Relaxed structures from a DFT study of a regular Si-O bond near the interface of monoclinic HfO2(001) on amorphous SiO2

They can include metastable forms and reference structures, such as a clean host or a free molecule. Learned potentials proposed many of the starting structures, and made any amorphous part.

A reaction's end (H3Hf50NO178Si39), relaxed in r2SCAN:
271
Lattice="11.4649 0 0 0.1224 11.5557 0 0 0 26.6217" pbc="T T T"
O 0.553 4.072 0.035
O 10.494 1.833 0.091
O 2.892 8.629 0.097
O 7.949 8.828 0.112
O 3.451 11.3 0.082
O 1.166 6.731 0.179
O 6.149 4.146 0.287
O 2.777 2.276 0.499
O 9.674 5.287 0.536
O 0.598 9.305 0.507
O 7.46 0.24 0.607
Hf 5.685 11.389 0.672
O 5.454 6.998 0.764
Hf 3.543 6.767 0.963
Hf 10.003 9.012 0.972
Hf 0.781 2.223 1.212
Hf 7.758 4.487 1.221
Hf 9.125 0.784 1.392
Hf 4.727 3.178 1.375
Hf 0.142 5.577 1.573
Hf 2.407 10.088 1.551
O 3.606 4.877 1.74
Hf 6.824 7.981 1.676
O 1.189 0.303 1.766
O 8.308 2.683 1.791
O 5.85 9.72 1.88
O 10.638 7.352 1.996
O 5.474 1.432 2.351
O 7.75 6.156 2.447
O 10.129 10.684 2.385
O 0.912 3.765 2.526
O 3.289 8.346 2.571
O 10.811 1.739 2.727
O 8.616 8.662 2.722
O 6.296 4.014 2.807
O 1.69 6.27 2.804
O 3.854 10.955 2.777
O 3.548 2.842 3.225
O 10.335 5.112 3.224
O 8.141 0.551 3.274
O 1.242 9.727 3.272
O 5.895 7.576 3.497
Hf 0.326 11.55 3.648
Hf 7.136 2.285 3.676
Hf 2.618 4.606 3.688
Hf 9.493 6.962 3.707
Hf 4.831 9.34 3.748
Hf 3.969 1.042 4.022
Hf 10.852 3.345 4.139
Hf 1.767 7.924 4.13
Hf 8.661 10.295 4.093
Hf 6.316 5.678 4.164
O 1.928 0.781 4.391
O 6.648 10.025 4.449
O 8.846 3.028 4.493
O 4.316 5.393 4.457
O 11.223 7.544 4.564
O 5.86 1.306 5.026
O 10.54 10.541 5.04
O 1.299 3.627 5.073
O 8.215 5.921 5.103
O 3.642 8.239 5.16
O 11.135 1.457 5.33
O 6.592 3.772 5.375
O 2.056 6.069 5.406
O 8.944 8.378 5.376
O 4.364 10.711 5.351
O 3.584 2.021 5.897
O 10.485 4.373 5.944
O 1.355 8.954 5.927
O 8.267 11.286 5.924
O 5.949 6.572 6.053
Hf 1.578 1.719 6.272
Hf 8.47 4.035 6.34
Hf 10.84 8.611 6.347
Hf 6.27 10.94 6.297
Hf 3.918 6.347 6.371
Hf 9.885 0.408 6.712
Hf 5.306 2.733 6.702
Hf 0.759 5.053 6.766
Hf 7.689 7.338 6.784
Hf 3.096 9.639 6.751
O 2.111 11.424 7.028
O 8.947 2.22 7.133
O 4.336 4.51 7.102
O 6.701 9.111 7.097
O 11.307 6.853 7.242
O 10.858 10.263 7.646
O 6.192 1.026 7.654
O 1.622 3.34 7.659
O 8.558 5.637 7.753
O 3.991 7.935 7.769
O 0.074 1.267 7.94
O 4.764 10.496 7.939
O 6.996 3.607 7.987
O 2.427 5.901 8.042
O 9.334 8.18 8.05
O 8.802 0.069 8.531
O 4.27 2.422 8.526
O 1.997 9.284 8.531
O 11.119 4.692 8.589
O 6.666 7.034 8.685
Hf 7.857 1.851 8.922
Hf 3.304 4.191 8.949
Hf 1.07 11.101 8.879
Hf 5.649 8.795 8.958
Hf 10.217 6.498 9.069
Hf 4.687 0.581 9.277
Hf 0.101 2.873 9.328
Hf 7.088 5.191 9.405
Hf 9.352 9.823 9.372
Hf 2.495 7.534 9.465
O 2.68 0.267 9.633
O 7.362 9.553 9.734
O 5.078 4.91 9.806
O 9.575 2.423 9.861
O 0.517 7.043 9.957
O 1.947 3.197 10.203
O 11.243 10.115 10.209
O 6.548 0.843 10.284
O 8.938 5.367 10.378
O 4.417 7.737 10.395
O 5.096 10.214 10.54
O 0.441 0.99 10.553
O 7.255 3.292 10.559
O 2.841 5.584 10.654
O 9.676 7.91 10.754
O 4.275 1.591 11.037
O 11.173 3.862 11.204
O 2.106 8.757 11.15
O 8.948 10.93 11.176
Hf 2.324 1.192 11.528
O 6.708 6.101 11.502
Hf 9.136 3.606 11.576
Hf 4.727 5.834 11.628
Hf 7.009 10.487 11.622
Hf 0.115 8.212 11.734
Hf 10.745 11.522 11.827
Hf 5.995 2.239 11.867
Hf 1.459 4.581 11.902
Hf 3.859 9.399 11.945
O 2.938 11.054 12.287
O 4.868 3.879 12.427
Hf 8.38 7.036 12.361
O 7.448 8.75 12.368
O 2.491 2.967 12.63
O 1.454 6.775 12.601
O 9.593 1.649 12.744
O 11.037 9.823 12.722
O 7.128 0.683 12.9
O 3.987 7.523 12.998
O 7.56 3.072 13.079
O 9.3 4.933 13.071
O 5.396 10.569 13.116
O 0.678 0.645 13.185
O 10.479 7.042 13.181
O 3.17 5.192 13.461
O 4.463 1.613 13.613
Si 8.218 1.691 13.621
O 0.407 4.68 13.617
Si 2.688 6.747 13.639
Si 3.749 3.382 13.726
Si 10.55 5.54 13.918
Si 4.917 0.143 14.258
O 8.049 6.903 14.346
O 1.613 9.739 14.266
Si 0.823 11.198 14.441
H 1.447 3.619 14.635
O 4.788 3.746 14.939
N 2.277 3.141 15.012
H 2.016 2.159 15.131
O 2.283 7.316 15.102
O 3.95 10.905 15.146
O 10.795 10.968 15.074
O 8.293 1.584 15.236
O 5.997 0.501 15.416
O 10.416 5.344 15.53
Si 1.565 8.708 15.534
O 8.898 9.105 15.506
O 1.539 0.335 15.693
Si 8.2 7.64 15.751
H 2.439 3.494 15.949
O 11.464 8.54 15.867
Si 10.315 9.7 15.971
Si 7.022 1.395 16.267
Si 2.889 11.013 16.336
O 6.75 7.781 16.434
Si 5.013 3.628 16.508
O 6.404 2.829 16.734
O 2.357 9.512 16.714
O 4.965 5.156 17.012
O 9.063 6.914 16.952
Si 10.27 5.851 17.059
O 3.786 2.819 17.252
O 0.194 6.539 17.545
O 10.222 10.176 17.492
O 3.372 0.215 17.617
O 7.398 0.641 17.64
O 4.592 7.711 17.756
Si 6.129 8.267 17.829
O 6.447 9.836 17.91
O 2.648 5.918 18.094
Si 4.236 6.148 18.057
O 10.019 4.698 18.214
Si 3.216 1.694 18.273
O 1.642 1.896 18.603
Si 7.167 11.036 18.723
Si 1.237 6.338 18.757
Si 10.172 10.57 19.039
O 10.932 0.358 19.225
O 6.715 7.633 19.219
O 8.595 10.701 19.437
O 4.889 5.734 19.473
O 4.119 1.771 19.592
O 1.408 7.69 19.603
Si 0.5 1.5 19.71
Si 10.724 4.365 19.671
O 0.668 5.168 19.714
O 6.052 11.402 19.833
O 11.046 2.806 19.905
O 10.867 9.409 19.929
Si 6.176 6.431 20.154
O 7.394 5.405 20.364
O 1.951 10.095 20.415
Si 0.841 8.906 20.48
Si 4.914 0.813 20.624
O 9.822 4.818 20.939
O 1.28 1.003 21.062
O 3.756 0.034 21.483
O 5.907 1.735 21.482
Si 2.279 11.251 21.517
Si 8.362 4.98 21.589
O 5.596 6.857 21.615
O 5.27 4.202 22.009
O 0.66 8.476 22.035
O 7.798 3.565 22.199
Si 6.285 2.995 22.39
Si 5.085 5.694 22.627
O 8.325 6.152 22.734
O 1.763 10.653 22.961
O 3.578 5.834 23.12
Si 0.811 9.363 23.381
O 6.061 2.44 23.902
O 6.031 5.765 23.937
O 10.826 9.829 23.906
Si 7.411 6.567 24.031
O 10.119 0.694 24.317
O 1.708 4.683 24.331
O 7.12 8.131 24.268
O 11.252 2.969 24.4
O 8.309 10.363 24.475
O 3.529 1.403 24.578
Si 3.22 5.162 24.562
O 1.387 8.449 24.585
O 10.71 5.484 24.749
Si 9.831 10.744 24.779
Si 4.803 2.405 24.895
O 4.13 3.863 24.922
Si 0.341 4.346 25.05
Si 11.092 1.597 25.193
Si 7.29 9.391 25.291
O 8.156 6.003 25.361
O 1.123 1.038 25.653
O 3.45 6.197 25.722
O 5.959 10.187 25.701
Si 9.71 6.205 25.788
Si 2.755 1.067 25.968
O 10.152 7.722 25.988
Si 1.394 8.218 26.182
O 5.215 1.809 26.365
O 9.993 10.747 26.398

A reaction's end (H3Hf50NO178Si39), relaxed in r2SCAN:
271
Lattice="11.4649 0 0 0.1224 11.5557 0 0 0 26.6217" pbc="T T T"
O 0.529 4.09 0.044
O 10.475 1.855 0.102
O 2.877 8.646 0.098
O 7.929 8.842 0.107
O 3.429 11.32 0.079
O 1.156 6.746 0.187
O 6.143 4.16 0.293
O 2.763 2.295 0.507
O 9.643 5.309 0.525
O 0.582 9.322 0.508
O 7.438 0.255 0.623
Hf 5.664 11.405 0.679
O 5.447 7.006 0.76
Hf 3.535 6.782 0.953
Hf 9.989 9.026 0.97
Hf 0.767 2.24 1.215
Hf 7.751 4.497 1.229
Hf 9.112 0.793 1.395
Hf 4.716 3.194 1.377
Hf 2.397 10.105 1.547
Hf 0.127 5.592 1.573
O 3.599 4.896 1.744
Hf 6.816 7.99 1.671
O 1.177 0.319 1.769
O 8.298 2.694 1.8
O 5.842 9.726 1.88
O 10.625 7.364 1.995
O 5.466 1.452 2.359
O 10.122 10.695 2.395
O 0.905 3.779 2.536
O 7.744 6.168 2.456
O 3.283 8.36 2.568
O 10.803 1.754 2.734
O 8.606 8.675 2.716
O 6.287 4.028 2.814
O 1.677 6.281 2.806
O 3.854 10.974 2.765
O 3.538 2.857 3.228
O 10.324 5.123 3.226
O 8.136 0.566 3.282
O 1.24 9.742 3.271
O 5.888 7.585 3.497
Hf 0.203 0.008 3.647
Hf 7.133 2.3 3.678
Hf 2.612 4.621 3.689
Hf 9.486 6.975 3.702
Hf 4.829 9.352 3.739
Hf 3.968 1.057 4.021
Hf 10.851 3.359 4.146
Hf 1.767 7.936 4.122
Hf 8.661 10.306 4.089
Hf 6.312 5.69 4.166
O 1.929 0.793 4.398
O 6.647 10.039 4.444
O 8.846 3.046 4.496
O 4.314 5.396 4.465
O 11.221 7.558 4.556
O 5.859 1.316 5.028
O 10.542 10.551 5.04
O 1.302 3.636 5.094
O 8.216 5.928 5.113
O 3.643 8.247 5.154
O 11.14 1.47 5.329
O 4.363 10.725 5.338
O 6.591 3.781 5.381
O 2.054 6.078 5.407
O 8.94 8.386 5.366
O 3.588 2.041 5.902
O 1.355 8.968 5.916
O 8.273 11.293 5.925
O 10.49 4.38 5.959
O 5.95 6.581 6.054
Hf 1.583 1.735 6.276
Hf 8.471 4.054 6.342
Hf 10.842 8.616 6.333
Hf 6.272 10.957 6.286
Hf 3.919 6.352 6.37
Hf 9.898 0.415 6.701
Hf 5.311 2.746 6.709
Hf 3.1 9.65 6.734
Hf 0.767 5.061 6.779
Hf 7.696 7.34 6.782
O 2.126 11.441 7.027
O 8.957 2.232 7.119
O 4.352 4.526 7.13
O 6.7 9.112 7.084
O 11.308 6.853 7.228
O 6.203 1.043 7.647
O 10.872 10.272 7.637
O 1.645 3.349 7.707
O 8.57 5.644 7.773
O 3.996 7.95 7.759
O 0.091 1.289 7.939
O 4.772 10.515 7.919
O 7.006 3.623 7.994
O 2.436 5.913 8.036
O 9.343 8.187 8.022
O 8.825 0.082 8.516
O 4.273 2.427 8.538
O 2.001 9.295 8.501
O 11.148 4.704 8.621
O 6.663 7.026 8.687
Hf 7.904 1.868 8.896
Hf 5.657 8.797 8.928
Hf 1.078 11.11 8.865
Hf 3.31 4.202 8.969
Hf 10.223 6.51 9.062
Hf 4.692 0.588 9.27
Hf 9.376 9.825 9.343
Hf 0.156 2.889 9.365
Hf 7.091 5.195 9.437
Hf 2.484 7.551 9.444
O 2.695 0.248 9.653
O 7.385 9.533 9.7
O 9.63 2.446 9.855
O 5.083 4.886 9.851
O 0.52 7.096 9.913
O 6.582 0.826 10.235
O 11.258 10.114 10.196
O 2.018 3.164 10.302
O 8.955 5.385 10.422
O 4.421 7.72 10.383
O 0.447 0.982 10.532
O 7.329 3.281 10.54
O 5.125 10.218 10.495
O 2.812 5.591 10.635
O 9.679 7.915 10.714
O 4.308 1.595 11.068
O 2.102 8.826 11.102
O 8.961 10.938 11.124
O 11.248 3.861 11.261
Hf 2.298 1.198 11.521
O 6.698 6.091 11.534
Hf 9.218 3.614 11.59
Hf 4.687 5.913 11.62
Hf 7.049 10.441 11.58
Hf 0.111 8.24 11.703
Hf 6.115 2.168 11.78
Hf 10.747 11.512 11.819
Hf 3.848 9.459 11.891
Hf 1.557 4.573 12.044
Hf 8.411 7.016 12.345
O 7.513 8.736 12.341
O 3.011 11.132 12.338
O 4.999 3.828 12.483
O 1.451 6.878 12.586
O 10.986 9.814 12.707
O 7.208 0.637 12.849
O 9.629 1.642 12.766
O 2.539 2.865 12.845
O 4.009 7.711 13.001
O 0.679 0.655 13.13
O 7.593 3.04 13.057
O 9.336 4.9 13.125
O 10.464 7.043 13.148
O 5.447 10.477 13.068
O 3.285 5.4 13.27
Si 3.998 3.059 13.55
O 4.807 1.564 13.611
Si 8.247 1.659 13.629
Si 2.712 6.892 13.597
O 0.47 4.766 13.662
Si 10.582 5.572 13.942
Si 5.045 0.005 14.243
O 8.039 6.934 14.337
O 1.593 9.841 14.257
H 6.786 4.116 14.416
Si 0.824 11.305 14.463
H 6.11 5.524 14.925
O 3.887 3.501 15.046
O 2.307 7.43 15.073
O 3.919 11.032 15.076
O 10.778 11.037 15.051
O 8.206 1.628 15.247
N 6.363 4.586 15.217
O 6.192 0.124 15.363
Si 1.601 8.823 15.533
O 8.93 9.124 15.516
O 10.417 5.422 15.55
O 1.517 0.448 15.694
Si 8.182 7.688 15.742
H 7.127 4.729 15.871
O 11.506 8.642 15.909
Si 10.33 9.774 15.982
Si 6.925 1.259 16.242
Si 2.897 11.168 16.31
Si 4.819 3.691 16.367
O 6.707 7.837 16.384
O 5.983 2.519 16.561
O 2.408 9.645 16.689
O 4.731 5.257 16.843
O 8.967 6.898 16.954
Si 10.227 5.895 17.086
O 3.433 0.393 17.54
O 3.692 3.072 17.456
O 10.192 10.28 17.491
O 0.077 6.66 17.629
O 7.363 0.651 17.666
O 4.543 7.753 17.741
Si 6.083 8.282 17.804
O 6.413 9.846 17.923
Si 4.133 6.187 17.996
O 2.549 6.033 18.105
O 9.986 4.71 18.209
Si 3.184 1.825 18.3
O 1.598 1.863 18.656
Si 7.116 11.044 18.749
Si 1.16 6.411 18.798
Si 10.124 10.61 19.058
O 6.688 7.603 19.163
O 10.867 0.39 19.315
O 4.87 5.692 19.351
O 8.545 10.706 19.457
O 4.051 1.78 19.656
Si 10.69 4.388 19.674
O 0.617 5.213 19.733
O 1.373 7.738 19.669
Si 0.465 1.523 19.765
O 11.017 2.84 19.938
O 10.812 9.424 19.919
O 5.994 11.402 19.851
Si 6.121 6.398 20.079
O 7.336 5.378 20.332
Si 0.782 8.959 20.509
O 1.883 10.154 20.453
Si 4.864 0.821 20.649
O 9.773 4.851 20.928
O 1.23 1.048 21.139
O 3.719 0.043 21.536
O 5.888 1.722 21.504
O 5.514 6.832 21.531
Si 8.312 4.996 21.566
Si 2.238 11.294 21.563
O 5.231 4.192 22.009
O 0.588 8.529 22.062
O 7.765 3.587 22.202
Si 6.259 2.997 22.391
Si 5.043 5.698 22.589
O 8.276 6.191 22.69
O 1.732 10.681 23.009
O 3.544 5.834 23.11
Si 0.777 9.394 23.41
O 6.049 2.459 23.914
O 5.994 5.813 23.895
Si 7.382 6.599 23.998
O 10.8 9.851 23.96
O 10.089 0.723 24.332
O 1.7 4.683 24.35
O 7.098 8.163 24.256
O 11.223 2.995 24.408
O 8.278 10.4 24.492
O 3.511 1.431 24.582
Si 3.21 5.176 24.561
O 1.363 8.455 24.592
O 10.704 5.512 24.75
Si 9.799 10.777 24.801
Si 4.791 2.425 24.901
O 4.126 3.886 24.942
Si 0.324 4.366 25.056
Si 11.069 1.624 25.2
O 8.139 6.029 25.319
Si 7.263 9.411 25.291
O 1.102 1.07 25.663
O 3.436 6.223 25.713
O 5.933 10.202 25.712
Si 9.684 6.225 25.774
Si 2.737 1.091 25.969
O 10.133 7.739 25.993
Si 1.379 8.232 26.185
O 5.199 1.823 26.372
O 9.962 10.779 26.422

A reaction's end (H3Hf50NO178Si39), relaxed in r2SCAN:
271
Lattice="11.4649 0 0 0.1224 11.5557 0 0 0 26.6217" pbc="T T T"
O 10.492 1.834 0.1
O 0.531 4.083 0.051
O 2.885 8.646 0.084
O 7.938 8.84 0.101
O 3.452 11.322 0.087
O 1.177 6.736 0.195
O 6.154 4.165 0.295
O 2.78 2.3 0.511
O 9.645 5.304 0.52
O 0.593 9.315 0.51
O 7.457 0.251 0.615
Hf 5.681 11.407 0.685
O 5.46 7.015 0.752
Hf 3.549 6.784 0.948
Hf 9.997 9.023 0.97
Hf 0.78 2.237 1.222
Hf 7.762 4.497 1.235
Hf 9.124 0.793 1.4
Hf 4.732 3.197 1.386
Hf 2.412 10.101 1.55
Hf 0.139 5.589 1.581
O 3.613 4.902 1.746
Hf 6.826 7.994 1.673
O 1.198 0.319 1.774
O 8.313 2.694 1.8
O 5.854 9.732 1.881
O 10.637 7.36 1.992
O 5.479 1.451 2.358
O 10.136 10.697 2.393
O 0.922 3.778 2.541
O 7.753 6.172 2.453
O 3.297 8.359 2.564
O 10.821 1.753 2.74
O 8.619 8.678 2.712
O 6.301 4.028 2.817
O 1.683 6.281 2.82
O 3.863 10.975 2.776
O 3.558 2.864 3.239
O 10.336 5.125 3.227
O 8.148 0.57 3.278
O 1.256 9.745 3.274
O 5.9 7.593 3.496
Hf 0.223 0.012 3.657
Hf 7.149 2.304 3.685
Hf 2.63 4.628 3.7
Hf 9.504 6.982 3.705
Hf 4.844 9.36 3.749
Hf 3.98 1.06 4.032
Hf 1.783 7.941 4.133
Hf 8.677 10.313 4.092
Hf 10.873 3.363 4.155
Hf 6.327 5.697 4.168
O 1.946 0.796 4.411
O 6.661 10.053 4.442
O 8.864 3.049 4.497
O 4.329 5.408 4.469
O 11.236 7.571 4.558
O 5.873 1.328 5.03
O 10.56 10.563 5.046
O 1.327 3.645 5.099
O 8.231 5.943 5.101
O 3.658 8.26 5.161
O 11.161 1.483 5.344
O 4.379 10.736 5.348
O 6.607 3.791 5.384
O 2.077 6.091 5.425
O 8.96 8.408 5.359
O 3.608 2.037 5.925
O 1.373 8.986 5.925
O 8.289 11.319 5.915
O 10.514 4.392 5.956
O 5.966 6.596 6.05
Hf 1.603 1.746 6.298
Hf 8.493 4.059 6.338
Hf 10.86 8.634 6.342
Hf 6.287 10.988 6.288
Hf 3.94 6.366 6.385
Hf 9.911 0.428 6.713
Hf 5.322 2.769 6.727
Hf 0.794 5.06 6.791
Hf 7.711 7.371 6.77
Hf 3.114 9.662 6.751
O 8.984 2.25 7.133
O 4.347 4.534 7.128
O 6.72 9.15 7.076
O 2.154 11.458 7.06
O 11.336 6.864 7.224
O 6.208 1.061 7.656
O 1.665 3.351 7.711
O 8.592 5.67 7.74
O 10.888 10.288 7.653
O 4.016 7.963 7.773
O 4.784 10.535 7.936
O 0.104 1.286 7.968
O 7.034 3.635 7.985
O 9.367 8.21 8.017
O 2.453 5.926 8.077
O 8.812 0.094 8.504
O 2.026 9.314 8.525
O 4.323 2.476 8.597
O 11.169 4.712 8.613
O 6.706 7.082 8.65
Hf 7.899 1.886 8.912
Hf 5.687 8.842 8.927
Hf 1.123 11.139 8.912
Hf 3.36 4.25 9.024
Hf 10.257 6.523 9.047
Hf 4.689 0.606 9.298
Hf 9.402 9.859 9.34
Hf 0.159 2.89 9.367
Hf 7.145 5.239 9.383
Hf 2.51 7.563 9.472
O 2.703 0.303 9.705
O 7.407 9.566 9.711
O 5.135 5.03 9.763
O 9.618 2.429 9.872
O 0.542 7.109 9.922
O 11.275 10.155 10.22
O 6.581 0.88 10.267
O 2.007 3.219 10.297
O 9.018 5.366 10.355
O 4.464 7.813 10.4
O 5.144 10.276 10.525
O 0.488 1.034 10.596
O 7.306 3.318 10.563
O 2.889 5.646 10.732
O 9.704 7.952 10.7
O 4.311 1.538 11.123
O 2.102 8.856 11.111
O 8.988 11.002 11.111
O 11.203 3.845 11.239
O 6.825 6.217 11.369
Hf 2.35 1.316 11.648
Hf 9.179 3.63 11.585
Hf 4.869 6.05 11.595
Hf 7.077 10.485 11.581
Hf 0.104 8.316 11.685
Hf 10.633 0.036 11.845
Hf 6.053 2.211 11.821
Hf 3.844 9.498 11.902
Hf 1.473 4.604 11.998
O 4.872 3.882 12.145
Hf 8.467 7.087 12.338
O 7.623 8.817 12.365
O 3.01 11.155 12.385
O 1.382 6.906 12.56
O 11.002 9.888 12.73
O 9.584 1.699 12.804
O 2.64 3.115 12.824
O 7.194 0.628 12.881
O 3.9 7.674 12.989
O 7.493 3.063 13.13
O 9.243 4.981 13.075
O 5.505 10.259 13.127
O 0.704 0.732 13.19
O 10.46 7.094 13.151
Si 4.002 4.114 13.553
O 0.342 4.748 13.612
O 2.915 5.359 13.568
Si 2.582 6.957 13.61
O 4.818 1.213 13.703
Si 8.19 1.69 13.659
H 6.269 5.03 13.846
N 5.327 5.414 13.809
Si 10.505 5.6 13.921
H 4.344 1.839 14.3
O 8.096 6.993 14.34
O 1.57 9.837 14.302
Si 5.252 11.268 14.354
Si 0.882 11.343 14.491
H 5.265 6.089 14.565
O 4.042 3.241 14.924
O 2.195 7.434 15.102
O 10.847 11.125 15.127
O 4.045 10.663 15.225
O 8.177 1.599 15.285
O 10.351 5.436 15.532
O 8.879 9.256 15.518
O 6.375 11.529 15.478
Si 1.485 8.811 15.569
O 1.711 0.421 15.668
Si 8.228 7.76 15.73
O 11.388 8.657 15.909
Si 10.291 9.863 16
Si 6.914 1.212 16.271
Si 2.945 10.994 16.349
Si 4.591 3.411 16.445
O 6.745 7.859 16.356
O 5.957 2.529 16.478
O 4.707 5.002 16.714
O 2.272 9.567 16.778
O 9.067 7.045 16.959
Si 10.248 5.944 17.061
O 3.437 2.828 17.397
O 0.185 6.607 17.545
O 10.177 10.368 17.514
O 3.471 0.195 17.61
O 4.573 7.582 17.593
O 7.259 0.668 17.752
Si 6.065 8.24 17.755
Si 4.196 6.024 17.886
O 6.27 9.823 17.926
O 2.62 5.904 18.112
O 9.982 4.785 18.213
Si 3.061 1.583 18.35
O 1.486 1.554 18.674
Si 1.222 6.373 18.758
Si 7.018 10.988 18.768
O 6.659 7.58 19.123
Si 10.036 10.544 19.1
O 5.01 5.528 19.188
O 8.441 10.565 19.441
O 10.671 0.349 19.521
O 1.417 7.722 19.612
O 3.986 1.729 19.652
Si 10.698 4.403 19.653
O 0.635 5.213 19.716
Si 0.351 1.441 19.834
O 11.029 2.842 19.863
O 10.782 9.328 19.873
O 5.923 11.342 19.898
Si 6.142 6.335 20.011
O 7.389 5.379 20.317
O 1.816 10.162 20.443
Si 0.769 8.912 20.474
Si 4.811 0.791 20.679
O 9.804 4.819 20.939
O 1.149 1.032 21.21
O 5.436 6.769 21.413
O 5.847 1.714 21.488
O 3.653 0.038 21.561
Si 8.337 4.983 21.564
Si 2.173 11.271 21.589
O 5.221 4.171 21.988
O 0.586 8.476 22.029
O 7.758 3.575 22.18
Si 6.252 2.983 22.378
Si 5.025 5.684 22.545
O 8.297 6.187 22.674
O 1.697 10.625 23.019
O 3.537 5.822 23.095
Si 0.745 9.33 23.396
O 6 5.845 23.826
O 6.06 2.443 23.9
O 10.761 9.792 23.922
Si 7.397 6.607 23.977
O 7.117 8.17 24.242
O 10.139 0.688 24.317
O 11.23 2.981 24.414
O 1.714 4.66 24.362
O 8.275 10.416 24.49
O 3.526 1.431 24.586
Si 3.221 5.171 24.557
O 1.338 8.412 24.587
O 10.716 5.503 24.749
Si 9.808 10.755 24.788
Si 4.808 2.424 24.901
O 4.157 3.891 24.918
Si 0.331 4.353 25.063
Si 11.091 1.604 25.202
O 8.147 6.023 25.295
Si 7.27 9.416 25.289
O 1.127 1.063 25.666
O 3.453 6.221 25.703
O 5.938 10.2 25.711
Si 9.689 6.217 25.769
Si 2.759 1.092 25.978
O 10.14 7.729 25.993
Si 1.384 8.221 26.188
O 5.217 1.83 26.371
O 9.981 10.758 26.405
